{"compound": "In2GaAlAs2P2", "space_group": "Pmm2, No. 25", "system": "1/1 SL", "method": "LDA", "hole mass (harmonic mean over directions) [m_e]": 0.131}
{"compound": "InAlPAs", "space_group": "Pm, No. 6", "method": "LDA", "hole mass (harmonic mean over directions) [m_e]": 0.174}
{"compound": "HfSi2C3", "space_group": "P63mc", "method": "TPSS", "hole mass (harmonic mean over directions) [m_e]": 0.496}
{"compound": "Cd4S2TeSe", "space_group": "P-4m2, No. 115", "system": "1/1 SL", "method": "SCAN", "remark": "doubtful", "hole mass (harmonic mean over directions) [m_e]": 0.260}
{"compound": "CuGaSeS", "space_group": "I212121, No. 24", "system": "3/3 SL", "method": "PBE", "hole mass (harmonic mean over directions) [m_e]": 0.182}
{"compound": "AlBNP", "space_group": "P3m1", "method": "PBEsol", "hole mass (harmonic mean over directions) [m_e]": 0.394}
{"compound": "tetragonal BaO2", "space_group": "I4/mmm", "method": "PBEsol", "hole mass (harmonic mean over directions) [m_e]": 2.834}
{"compound": "KLaHf2O6", "space_group": "Pmm2, No. 25", "method": "PBEsol", "remark": "doubtful", "hole mass (harmonic mean over directions) [m_e]": 1.764}
{"compound": "MgCdSeS", "space_group": "I212121, No. 24", "system": "1/1 SL", "method": "PBEsol", "hole mass (harmonic mean over directions) [m_e]": 0.438}
{"compound": "MoTeSe", "space_group": "R3m, No. 160", "method": "PBE+D3(BJ)", "hole mass (harmonic mean over directions) [m_e]": 1.039, "shear modulus (Hill average) [GPa]": 39.80, "Young's modulus (Hill average) [GPa]": 95.63, "elastic constant C11 [GPa]": 159.5, "elastic constant C12 [GPa]": 36.23, "elastic constant C13 [GPa]": 20.20}
{"compound": "CeHfO4", "space_group": "P4/mmm, No. 123", "system": "1/1 SL", "method": "revPBE", "remark": "doubtful", "hole mass (harmonic mean over directions) [m_e]": 0.760}
{"compound": "GaAlP2", "space_group": "P-4m2", "method": "r2SCAN", "hole mass (harmonic mean over directions) [m_e]": 0.293}
{"compound": "SiGeS4", "space_group": "Pbcm, No. 57", "system": "2/2 SL", "method": "r2SCAN+rVV10", "hole mass (harmonic mean over directions) [m_e]": 1.634}
{"compound": "In3GaTeSeS2", "space_group": "P3m1, No. 156", "system": "1/1 SL", "method": "optB86b-vdW", "hole mass (harmonic mean over directions) [m_e]": 0.228}
{"compound": "WO3", "space_group": "P4/nmm, No. 129", "method": "PBEsol", "remark": "doubtful", "hole mass (harmonic mean over directions) [m_e]": 1.641}
{"compound": "CdZnS2", "space_group": "P3m1", "method": "PBEsol", "hole mass (harmonic mean over directions) [m_e]": 0.384}